Formula, Symmetry, System, Functional, Remark, Result, experiment
tetragonal KLaFe2O6, P4/mmm, "V_La^0 center, simulation box of 40 atoms", r²SCAN+rVV10, doubtful, total spin magnetic moment of the cell 30.25 μB, -
Ti2InN, R3m, "neutral H interstitial, 28-atom cell", HSE12, -, N(E) within ~0.4 eV of EF 0.324 states/eV per atom, -
trigonal Au4In3Sn3, P3m1, "Cu_Au center (site 1 of 4), site fraction 1/12", r²SCAN+SOC, doubtful: it includes the strain energy of another functional's geometry, substitutional energy 0.59 eV, -
hexagonal Ru3Pt, P6_3/mmc, "Mn_Ru center, 16.7% Mn doping", GAM, -, N(E) within ~0.4 eV of EF 1.111 states/eV per atom; spin polarization near the Fermi level 11.79 %; total spin magnetic moment of the cell 1.758 μB; highest spin moment of any atom 3.543 μB, -
YAlCO, R-3m, "As substituting for C, 1 in 8", r²SCAN, doubtful, substitutional energy -0.53 eV, -
Mg2TiRh4In, P4/mmm, "Ga substituting for In, 1 in 4", MACE-MPA-0 (machine-learned potential), -, substitutional energy -0.65 eV, -
cubic pyrochlore calcium pyrotantalate, -, -, DD-RSH-CAM, -, calculated largest Eg near the Fermi energy 4.884 eV; calculated electronic gap between occupied and empty levels 4.884 eV, -
Sc2Ge, P4/nmm, "(001) surface, 7.4 Å film", HSE03, -, N(E) within ~0.2 eV of EF 0.229 states/eV per atom, -
RbC, Pnma, "(010) surface, 11.7 Å film", PET-OMAD-S (machine-learned potential), -, specific surface energy 0.25 J m-2, -
tetragonal Ir2PtNiAl4(110) surface, P4mm, film thickness 10.4 Å, r²SCAN, -, N(E) within ~0.2 eV of EF 0.459 states/eV per atom, -
tetragonal Cs2SnCl2At2(100) surface, I4/mmm, film thickness 8.3 Å, PBEsol, -, ionization potential (IP) 4.68 eV, -
Ti3Pt4Si4, C2/m, "neutral Si vacancy (next to 2 Pt, 1 Si and 6 Ti), 33-atom cell", r²SCAN, -, N(E) within ~0.4 eV of EF 0.479 states/eV per atom, -
hexagonal Cs4RbKSb2, P-6m2, "V_Sb^0 center (next to 8 Cs and 3 Rb), 32-atom cell, chemical potentials of the pure elements", r²SCAN, -, defect formation enthalpy ΔHf 2.92 eV, -
AgBC4N4, P-43m, "Pt substituting for B, 1 in 4", HSE06, doubtful: it includes the strain energy of another functional's geometry, substitutional energy 3.57 eV, -
InSbSe3, -, "Pb_In center in a sheet, site fraction 1/4", EV93, -, calculated largest Eg near the Fermi energy 0.498 eV; calculated electronic gap between occupied and empty levels 0.000 eV, -
trigonal Cd3Zn3Se2Te4, P3m1, "Hg_Cd center (site 1 of 3), site fraction 1/12", PBEsol, -, substitutional energy 0.58 eV, -
Ti2PdZn, F-43m, "Ga substituting for Zn, 1 in 8", PET-OMat-S (machine-learned potential), -, substitutional energy -0.46 eV, -
HfSn2S2Se4, -, sheet, HSE06, -, ionization potential (IP) 6.43 eV, -
HfZrPtSe6, Cm, "sheet, 2 layers", HSE12+SOC, -, calculated bandgap 1.40 eV, -
tetragonal MnPd3Ga2(110) surface, P4/mmm, film thickness 8.9 Å, r²SCAN, -, electron work function 4.61 eV, -
orthorhombic iron difluoride, Pbcn, -, r²SCAN, not the ground state, ΔEf -2.29 eV atom⁻¹, FeF2 (P42/mnm): formation enthalpy = -711.3 kJ/mol (298 K)
orthorhombic Rb2PdF3Br(110) surface, Amm2, film thickness 9.0 Å, PBEsol, "doubtful: the cells may differ in a second way, such as a distortion that only some of them made, so their differences needn't come from the stated change", ionization potential (IP) 4.73 eV, -
orthorhombic TiSi2C3, Imm2, "Ga_Si center, site fraction 1/10", optB88-vdW, doubtful: it includes the strain energy of another functional's geometry, substitutional energy 2.42 eV, -
V8O, P42/mnm, -, PET-OMAD-S (machine-learned potential), -, modulus of rigidity (Hill average) 57.54 GPa; Young's modulus (Voigt–Reuss–Hill average) 157.2 GPa; C11 267.7 GPa; C12 168.2 GPa; C13 150.4 GPa; C33 279.1 GPa, -
orthorhombic BaSrCa6Se8, Imm2, -, SOGGA, -, ΔEf -1.95 eV atom⁻¹, -
In3Al2PAs4, Imm2, "(100) surface, 8.3 Å film", LDA, doubtful: it includes the strain energy of another functional's geometry, specific surface energy 0.75 J m-2, -
tetragonal Ir4Rh5, I4/mmm, "O_i^0 center, rhodium-rich, 27 atoms/cell", PBEsol, -, defect formation enthalpy ΔHf 2.80 eV, -
NbFe4B2, -, "(100) film, about 8 Å thick (on the ordered crystal's own axes), with Ru for the outermost Fe", PBEsol, -, N(E) within ~0.2 eV of EF 1.020 states/eV per atom, -
monoclinic Au8In3, C2/m, "Sn_In center (next to 11 Au and 1 In), site fraction 1/9", HSE12, -, N(E) within ~0.4 eV of EF 0.229 states/eV per atom, -
rhombohedral BaBiO3, R-3, "P substituting for O, 1 in 18", r²SCAN, -, substitutional energy 5.05 eV, -
tetragonal Sc2ZrIn(100) surface, I4/mmm, film thickness 6.6 Å, BEEF-vdW, -, specific surface energy 1.40 J m-2, -
L12 PdCu3, -, "Sc_Pd center, site fraction 1/8", HSE06, -, substitutional energy 0.27 eV, -